{"compound": "Ba1 Ca1 P2 Zn1", "space_group": "No. 36", "system": "substitutional La on the Ca site (La_Ca)", "method": "r2SCAN+rVV10 with HSE06 band edges", "transition level above valence band (+1/0) [eV]": 1.18, "transition level below conduction band (+1/0) [eV]": 0.02}
{"compound": "Ag1 Au1 S4", "space_group": "No. 13", "system": "(010) surface, Ag termination above 2 S", "method": "r²SCAN", "computed gap at face [eV]": 0.51}
{"compound": "rock-salt NaBr", "space_group": "Fm-3m", "system": "(210) surface, ending in NaBr over NaBr", "method": "r2SCAN+rVV10", "outer atoms move out from slab middle (Na) [Å]": -0.13, "outer atoms move out from slab middle (Br) [Å]": 0.06}
{"compound": "sinoite (disilicon dinitride oxide)", "system": "substitutional W on the Si site (W_Si)", "method": "r2SCAN with HSE06 band edges", "emission width at 300 K (electron capture at charge +1) [eV]": 0.75}